DFT results

Rb3K2AgSb2 [R-3m] was studied in HSE06 hybrid DFT, where its lattice constant a equals 6.130 Å, its lattice constant c equals 29.50 Å, its density equals 3.560 g/cm³, its mean distance to the nearest neighbour equals 3.316 Å and its mean distance from Sb to its nearest neighbour equals 2.694 Å.
ZnIn2HfO6 [R3] was studied in DFT (PBEsol), where its elastic constant C13 equals 106.5 GPa, its elastic constant C33 equals 210.3 GPa, its elastic constant C44 equals 45.74 GPa, its Poisson's ratio (Hill average) equals 0.350, its longitudinal speed of sound in a polycrystal equals 5.483 km/s and its transverse speed of sound in a polycrystal equals 2.633 km/s.